DFT results

We ran ωB97M-V//ωB97X-D3(BJ) on dissociative electron ionisation of an isolated Si(O)HBr molecule giving neutral SiOBr, H⁺ and 2 outgoing electrons (remark: not checked against measurements) and found that its thermodynamic threshold (T = 0 K) is 16.92 eV. When the gas-phase dissociative electron attachment e⁻ + MoSF2 → MoSF⁻ + F is calculated with CCSD(T)//ωB97X-D3(BJ) (remark: not checked against measurements; some of this molecule's thresholds have a large triples correction; a ground state's spin is unsure), the thermodynamic threshold (T = 0 K) is 3.67 eV. We ran CCSD(T)//ωB97X-D3(BJ) on the gas-phase DEA reaction NbOCl₂ + e⁻ → NbCl₂⁻ + O (remark: not checked against measurements; some of this molecule's thresholds have a large triples correction; a ground state's spin is unsure) and found that its thermodynamic threshold (T = 0 K) is 6.08 eV. When the gas-phase negative-ion formation process SbCl + e⁻ → Cl + Sb⁻ is calculated with B2GP-PLYP-D3(BJ)//ωB97X-D3(BJ) (remark: not checked against measurements), the thermodynamic threshold (T = 0 K) is 2.11 eV. We ran B2GP-PLYP-D3(BJ)//ωB97X-D3(BJ) on the gas-phase dissociative electron attachment e⁻ + GeH3Et → GeH3⁻ + C2H5 (remark: not checked against measurements) and found that its thermodynamic threshold (T = 0 K) is 1.62 eV. We ran r²SCAN-D4//ωB97X-D3(BJ) on the ionizing electron collision that splits a free YBr molecule to give Br + Y⁺ + 2e (remark: not checked against measurements; includes a large, rough spin-orbit shift; a ground state's spin is unsure) and found that its thermodynamic threshold (T = 0 K) is 10.48 eV. We ran PBE0-D3(BJ)//ωB97X-D3(BJ) on dissociative attachment (e + NbS → Nb + S⁻, gas phase) (remark: not checked against measurements) and found that its thermodynamic threshold (T = 0 K) is 3.20 eV. We ran r²SCAN-D4//ωB97X-D3(BJ) on the gas-phase ion-pair formation e⁻ + GeCl2(SMe2) → GeCl(SMe2)⁺ + Cl⁻ + e⁻ (remark: not checked against measurements) and found that its thermodynamic threshold (T = 0 K) is 6.80 eV. When the gas-phase dissociative electron attachment e⁻ + HfCl3(OPh) → HfCl3 + OPh⁻ is calculated with ωB97M-V//ωB97X-D3(BJ) (remark: not checked against measurements), the thermodynamic threshold (T = 0 K) is 2.39 eV. When the gas-phase dissociative ionization e⁻ + CBr → C + Br⁺ + 2 e⁻ is calculated with PBE0-D3(BJ)//ωB97X-D3(BJ) (remark: not checked against measurements), the thermodynamic threshold (T = 0 K) is 15.32 eV. When the gas-phase dissociative electron attachment e⁻ + GeH2(C2H4) → GeH(C2H4)⁻ + H is calculated with B2GP-PLYP-D3(BJ)//ωB97X-D3(BJ) (remark: not checked against measurements), the thermodynamic threshold (T = 0 K) is 1.32 eV. When the gas-phase electron-impact dissociative ionization e + InH(NH₂) → InH⁺ + NH₂ + 2e is calculated with CCSD(T)//ωB97X-D3(BJ) (remark: not checked against measurements), the thermodynamic threshold (T = 0 K) is 9.64 eV. When the gas-phase dissociative ionization e⁻ + GaMe3(C2H4) → GaMe2(C2H4) + CH3⁺ + 2 e⁻ is calculated with r²SCAN-D4//ωB97X-D3(BJ) (remark: not checked against measurements), the thermodynamic threshold (T = 0 K) is 12.53 eV. We ran CCSD(T)//ωB97X-D3(BJ) on the gas-phase DEA reaction SiH₂(NiPr₂) + e⁻ → SiH(NiPr₂)⁻ + H (remark: not checked against measurements) and found that its thermodynamic threshold (T = 0 K) is 2.02 eV. We ran B2GP-PLYP-D3(BJ)//ωB97X-D3(BJ) on the dissociative attachment process e + MoOCl₄ → Cl⁻ + MoOCl₃ in the gas phase (remark: not checked against measurements) and found that its thermodynamic threshold (T = 0 K) is -1.30 eV. We ran ωB97M-V//ωB97X-D3(BJ) on the gas-phase dissociative ionization e⁻ + HfI(NMe2)2 → Hf(NMe2)2⁺ + I + 2 e⁻ (remark: not checked against measurements) and found that its thermodynamic threshold (T = 0 K) is 9.46 eV. We ran CCSD(T)//ωB97X-D3(BJ) on the gas-phase dissociative electron attachment e⁻ + Ru(allyl)(CO) → Ru(CO)⁻ + allyl (remark: not checked against measurements; some of this molecule's thresholds have a large triples correction; spin-contaminated) and found that its thermodynamic threshold (T = 0 K) is 1.68 eV. When the ionizing electron collision that splits a free PdO molecule to give O + Pd⁺ + 2e is calculated with r²SCAN-D4//ωB97X-D3(BJ) (remark: not checked against measurements; includes a large, rough spin-orbit shift), the thermodynamic threshold (T = 0 K) is 11.29 eV. We ran PBE0-D3(BJ)//ωB97X-D3(BJ) on the gas-phase ion-pair formation e⁻ + ZrCp(NH2)2 → Zr(NH2)2⁺ + Cp⁻ + e⁻ (remark: not checked against measurements) and found that its thermodynamic threshold (T = 0 K) is 8.72 eV. We ran r²SCAN-D4//ωB97X-D3(BJ) on the gas-phase dissociative electron attachment e⁻ + Et2O → CH3CH2OCH2⁻ + CH3 (parent molecule: diethyl ether) (remark: not checked against measurements) and found that its thermodynamic threshold (T = 0 K) is 3.59 eV. When the gas-phase dissociative ionization e⁻ + ZnMe(NEtMe) → Zn(NEtMe)⁺ + CH3 + 2 e⁻ is calculated with B2GP-PLYP-D3(BJ)//ωB97X-D3(BJ) (remark: not checked against measurements), the thermodynamic threshold (T = 0 K) is 10.36 eV. We ran ωB97M-V//ωB97X-D3(BJ) on the gas-phase dissociative electron attachment e⁻ + SiMe(OEt)2 → SiMe(OEt)⁻ + OEt (remark: not checked against measurements; a structure keeps a stray imaginary mode) and found that its thermodynamic threshold (T = 0 K) is 3.13 eV. We ran CCSD(T)//ωB97X-D3(BJ) on the gas-phase dissociative ionization e⁻ + TeH(OSiMe3) → TeH + OSiMe3⁺ (rearranged) + 2 e⁻ (remark: not checked against measurements) and found that its thermodynamic threshold (T = 0 K) is 8.73 eV. We ran ωB97M-V//ωB97X-D3(BJ) on the gas-phase dissociative electron attachment e⁻ + FeF(CO)2 → Fe(CO)2 + F⁻ (remark: not checked against measurements; the double hybrid and the other functionals disagree; a ground state's spin is unsure) and found that its thermodynamic threshold (T = 0 K) is 1.76 eV. We ran r²SCAN-D4//ωB97X-D3(BJ) on the gas-phase electron–Ir(O)H₂ collision process yielding the Ir(O)H⁺ fragment ion, a neutral H atom and 2 free electrons (remark: not checked against measurements) and found that its thermodynamic threshold (T = 0 K) is 12.28 eV. We ran B2GP-PLYP-D3(BJ)//ωB97X-D3(BJ) on the gas-phase electron–CHI₂ collision process yielding the CHI⁺ fragment ion, a neutral I atom and 2 free electrons (remark: not checked against measurements) and found that its thermodynamic threshold (T = 0 K) is 11.01 eV. When the gas-phase DEA reaction WCl₂Br₃ + e⁻ → WCl₂Br₂⁻ + Br is calculated with B2GP-PLYP-D3(BJ)//ωB97X-D3(BJ) (remark: not checked against measurements), the thermodynamic threshold (T = 0 K) is 0.16 eV. When the gas-phase dissociative ionization e⁻ + SnCl3(OMe) → SnCl3 + OCH3⁺ (rearranged) + 2 e⁻ is calculated with B2GP-PLYP-D3(BJ)//ωB97X-D3(BJ) (remark: not checked against measurements), the thermodynamic threshold (T = 0 K) is 10.25 eV. When the gas-phase dissociative ionization e⁻ + BMe(AsH3) → BMe + AsH3⁺ + 2 e⁻ is calculated with B2GP-PLYP-D3(BJ)//ωB97X-D3(BJ) (remark: not checked against measurements; a ground state's spin is unsure), the thermodynamic threshold (T = 0 K) is 9.72 eV. When the gas-phase ion-pair formation e⁻ + SnH(OH)3 → SnH(OH)2⁺ + OH⁻ + e⁻ is calculated with ωB97M-V//ωB97X-D3(BJ) (remark: not checked against measurements), the thermodynamic threshold (T = 0 K) is 9.83 eV. When the gas-phase ion-pair formation e⁻ + WMe6 → WMe5⁺ + CH3⁻ + e⁻ is calculated with ωB97M-V//ωB97X-D3(BJ) (remark: not checked against measurements), the thermodynamic threshold (T = 0 K) is 8.04 eV. When the gas-phase ion-pair formation e⁻ + SnCl3(NSi2H6) → SnCl2(NSi2H6)⁺ + Cl⁻ + e⁻ is calculated with PBE0-D3(BJ)//ωB97X-D3(BJ) (remark: not checked against measurements), the thermodynamic threshold (T = 0 K) is 7.96 eV.